DFT results

## amorphous Ga-Zn oxide (Ga:Zn = 2:1), O atom (bonded to 1 Ga and 2 Zn; 3.97 Å from the defect) at interstitial H (charge +1; as a hydroxyl; nearest metals Ga at 2.3 Å, Ga at 2.4 Å, Ga at 2.6 Å, Zn at 2.6 Å and Zn at 3.0 Å)
r2SCAN meta-GGA results
remark: such values missed their lab check; a learned potential made the glass
C_Q(¹⁷O): 5.02 MHz
EFG asymmetry parameter η: 0.20

## amorphous InZnO_x (In/Zn = 1/3), O atom (bonded to 4 Zn; 3.46 Å from the defect) at an O vacancy holding one H (charge +1; as H on metal; the missing O was bonded to 4 Zn; nearest metals Zn at 1.9 Å, Zn at 2.0 Å, Zn at 2.1 Å, Zn at 2.7 Å and Zn at 3.4 Å)
HSE06 on r2SCAN geometries results
remark: such values missed their lab check; a learned potential made the glass
C_Q(¹⁷O): -1.87 MHz